Calculated properties

[HSE06] Cu₇Zn (Fm-3m, #225): theoretical band gap = 0.00 eV
[r2SCAN] GaZnPdIr₂FeTi₂ (I2₁2₁2₁, #24), +2.4% uniaxial deformation along [100] (remark: doubtful): volume = 14.0 Å³ per atom
[r2SCAN] Pt₂CoFe₃ (P2/m, #10), ε_biax = -3.6% in the (010) plane: density of states within about 0.2 eV of the Fermi level = 0.393 states/eV per atom, spin polarisation near the Fermi level = -39.95 %, largest spin moment on one atom = 3.074 μB
[r²SCAN+rVV10] InSeCl₇ (P1, #1) (remark: doubtful: it includes the strain energy of another functional's geometry): formation energy = -0.87 eV per atom
[r2SCAN] VMnInF₆ (P312, #149): volume = 16.5 Å³ per atom
[rev-vdW-DF2] Hf2NbTe6 (P-31c): density of states within about 0.4 eV of the Fermi level = 0.546 states/eV per atom, energy relative to the P-31m order with 67% unlike pairs = 0.722 meV/atom
[N12] ZnPtTaLi (F-43m, #216): electron effective mass = 0.34 electron masses
[PBEsol] Hf₂LaNaO₆ (R3, #146): volume = 13.1 Å³ per atom